Computed values

NbTiO4 (Pmn21) was studied in r²SCAN, where its E_f equals -3.09 eV/atom.

Within GGA-PBE, Ti3NbB4 (Pm) (-1.2% biaxial strain in the (010) plane) is found to have a maximum first-shell bond length around niobium of 2.529 Å and a strain along the (010) plane normal of 0.440 %.

HfSiGe2 (P-4m2) was studied in rVV10, where its V/N equals 25.8 A^3/atom.

Within MACE-MPA-0 (machine-learned potential), Ba4Zr3SnO12 (No. 123) (-1% biaxial strain parallel to (001)) is found to have a V/N of 15.0 A^3/atom.